According to r²SCAN, MgZr5Sb3 [P63/mcm] has a reflectance at 450 nm of 44 %, a reflectance at 550 nm of 50 %, a reflectance at 633 nm of 56 % and a reflectance at 650 nm of 57 %.
At the r2SCAN shifted to the HSE06 gap level, trigonal K₂GeF₆ shows a long-wavelength index of refraction of 1.42, a high-frequency dielectric constant of 2.03, a n at 589 nm of 1.43, a Δn(λ → ∞) of 0.010, a birefringence at 589 nm of 0.010 and an Abbe coefficient of 120. In experiments on it, the refractive index is 1.381 (at 589 nm, least principal value).
According to r²SCAN, TlCrP2S7 [C2] has a splitting between the top valence band and the next same-spin band of 0.05 eV.
According to r²SCAN, Au1 Mg1 Pd2 [Fm3̄m, #225] has an interband ε_2 at 3 eV of 8.5 and an interband ε_2 at 5 eV of 4.6.
According to r²SCAN, TiCoCu [Cmcm] has an interband ε_2 at 0.5 eV of 111, an interband ε_2 at 0.75 eV of 51, an interband ε_2 at 1 eV of 33, an interband ε_2 at 1.25 eV of 33, an interband ε_2 at 1.5 eV of 31 and an interband ε_2 at 2 eV of 28.
At the r²SCAN level, Rh5 Ti4 Zn1 [P4/mmm, #123] shows an ω_p of 4.17 eV, a root-mean-square Fermi velocity of 3.40 ×10⁵ m/s, an electrical resistivity times electron MFP of 10.1 ×10⁻¹⁶ Ω m², a lowest free-carrier plasma energy of 1.50 eV, a maximum plasma frequency of 5.00 eV and a ρλ product along the best axis of 7.04 ×10⁻¹⁶ Ω m².
At the r2SCAN+U level, Ge1 O8 Pa1 V2 [Cmm2, #35] shows a closest Ge–O contact distance of 1.87 Å, a closest V–O contact distance of 1.89 Å and a closest Pa–O contact distance of 2.07 Å.
At the r2SCAN+rVV10 level, As2 Fr2 Ge1 [Ibam, #72] shows a closest Ge–As contact distance of 2.47 Å and a closest Fr–As contact distance of 3.67 Å.
According to r2SCAN+U, Mg2 Mo1 O6 Ta1 [P2₁/m, #11] has a bulk modulus B of 184 GPa.
At the r²SCAN level, Ca4MgAl2Si3O14 [P1] shows an energy spacing of the two uppermost valence bands of 0.16 eV.
According to HSE, B1 Li1 O6 Si2 [P2₁, #4] has a theoretical E_g^dir of 7.61 eV and a theoretical E_g^SOC of 7.61 eV.
At the r²SCAN level, Ga3 Mg3 Rh2 Ru1 [P6̄2m, #189] shows a closest Ru–Ga contact distance of 2.56 Å, a closest Rh–Ga contact distance of 2.61 Å and a closest Mg–Rh contact distance of 2.72 Å.
According to r²SCAN, Fe1 Mn1 Zr2 [Fm3̄m, #225] has a mean Bader charge on zirconium atoms of 1.08 e, a mean Bader charge on manganese atoms of -0.92 e and a mean Bader charge on iron atoms of -1.25 e.
According to r²SCAN, B4 Fe5 La2 [Fmmm, #69] has a magnitude of e²qQ/h at the B site of 0.542 MHz and a highest pure quadrupole resonance frequency of boron of 0.271 MHz.
At the r²SCAN level, Ba12 Ir1 Pd6 [R3̄, #148] shows a closest Ba–Ir contact distance of 3.01 Å and a closest Ba–Pd contact distance of 3.10 Å.
At the r²SCAN level, Ag2 Al1 Hf2 In1 Pd2 [P4̄m2, #115] shows a mean Bader charge on hafnium atoms of 1.66 e, a mean Bader charge on palladium atoms of -1.41 e, a mean Bader charge on silver atoms of -0.86 e, a mean Bader charge on indium atoms of 0.12 e and a mean Bader charge on aluminum atoms of 1.10 e.